Simulation summary

compound; symmetry; case; functional; remark; result
wurtzite AlN; P63mc; B on Al's site next to O on N's site, charge +1, Cs symmetry, local vibrational mode: the highest of 2; r²SCAN; -; isotopic shift Δν in the harmonic approximation (¹⁰B relative to ¹¹B at the B atom of the defect) 27.6 cm^-1
amorphous HfO2 with 6.7 OH/nm²; -; "reaction C4H7O2* + H* → C3H8 + CO2* at a full inhibitor layer of butanoic acid (bound by nPrCOOH + OH* → C4H7O2* + H2O; 5.0 per nm²), 1.19 nm² cell"; r2SCAN+rVV10; one patch of a glass that a learned potential made; "qB(reacting O, TS) from Bader charge analysis -1.26 e; qB(reacting H, TS) from Bader charge analysis 0.36 e"
clean Mo(110) surface; -; Mo(CO)6 adsorbed, 1.12 nm² cell; r2SCAN+rVV10; the adsorbed molecule has a nearly broken bond; "change in the cell's dipole moment on adsorption (positive if its positive end points outward) -0.23 e Å; ΔΦ_ads 0.32 eV; shift in the adsorption energy due to zero-point vibrations -0.10 eV; adsorption entropy ΔS_ads at 250 °C and 1 bar, harmonic approximation -230 J/(mol K)"
a-InGaZnO4 model prepared by cooling at 270 K/ps; -; "Ga atom (bonded to 4 O; 3.38 Å from the defect) at an O vacancy holding one H (charge -1; as H on metal; the missing O was bonded to 1 In and 2 Ga; nearest metals Ga at 1.7 Å, Ga at 1.8 Å, In at 2.5 Å, Ga at 3.4 Å and Zn at 3.4 Å)"; r²SCAN; "such values missed their lab check; a learned potential made the glass; metals trap two of the electrons, and in HSE06 such forms are almost never as stable as charge +1; includes a lasting rearrangement of the glass"; "⁷¹Ga quadrupolar coupling constant C_Q 12.8 MHz; ηQ 0.29"